According to rVV10, HfSn2S5Se [P3m1] has a calculated E_gap of 0.5 eV.
According to DFT-r2SCAN, orthorhombic LaWO4 [Cmmm] (remark: without LO-TO splitting) has an ω_max(Γ) of 802 cm⁻¹.